First-principles data

We ran r2SCAN on Hf2Si (dihafnium silicide) in I4/mcm, No. 140 and found that its B_0 is 148 GPa.
When the Sc2YGe6SbTe12 (10-1) surface in P-1, No. 2 is calculated with r2SCAN, the surface energy σ is 0.22 J/m^2.
We ran band alignment in G0W0 (on r2SCAN's bands) on the Fr3SbTe3 (11-20) surface in R3m, No. 160 (atoms: as cut) and found that its ionization energy (G0W0) is 4.65 eV and its electron affinity from one-shot GW is 2.10 eV.
We ran r2SCAN on WNb12TlO33 in Pmmm, No. 47 and found that its mean atomic volume is 15.2 A^3/atom.
When the (010) surface of V5B6 in Cmmm is calculated with r2SCAN, the surface energy σ is 3.95 J/m^2.
When Al3Na9Sb2As4 in Ibam, No. 72 is calculated with r2SCAN+rVV10, the B_0 is 24 GPa.
We ran r2SCAN+U+rVV10 on Mn3Pb2O8 in R-3m, No. 166 (orbitals: Mn O Pb) and found that its calculated smallest direct bandgap minus fundamental bandgap of an isolated layer is 0.30 eV, its monolayer ionization potential is 5.23 eV, its ΔE_vac across an isolated layer is 0.00 eV, its calculated bulk-to-monolayer band-gap widening is 0.40 eV and its total magnetic moment per area of an isolated single layer is 31.7 μB per nm².
When the Cs5Ge3 (101) surface in C2, No. 5 is calculated with r2SCAN (remark: perhaps lowered by a distortion), the surface energy σ is 0.09 J/m^2.